First-principles data

| Crystal | System | Functional | Remark | Quadrupole coupling C_Q of ⁶⁷Zn [MHz] | Field-gradient asymmetry η |
|---|---|---|---|---|---|
| amorphous Ga-Zn oxide (Ga:Zn = 1:1) | Zn atom (with a share of the trapped electrons; neighbours O at 1.97, 1.99 and 2.05 Å; nearest metal Ga at 2.34 Å; 2.59 Å from the defect) at interstitial H (charge -1; as a hydroxyl; nearest metals Zn at 2.5 Å, Zn at 2.6 Å, Zn at 3.0 Å, Ga at 3.0 Å and Zn at 3.2 Å) | HSE06 on r2SCAN geometries | such values missed their lab check; a learned potential made the glass; metals trap two of the electrons | -29.4 | 0.37 |